PbTl2GeTe2 in R3m
functional: DFT-LDA
formation energy per atom: 0.03 eV/atom

nickeline (NiAs) in P63/mmc
functional: revPBE
remark: doubtful: it includes the strain energy of another functional's geometry
formation energy per atom: -0.18 eV/atom
measured: formation enthalpy = -72 kJ/mol (hexagonal, 298 K)

Bi$_{2}$CdS$_{4}$ in I-42d
functional: DFT (PBE)
formation energy per atom: -0.38 eV/atom

Rh2Co2NiPtAl6 in Imm2
functional: DFT-LDA
remark: doubtful: it includes the strain energy of another functional's geometry
formation energy per atom: -0.83 eV/atom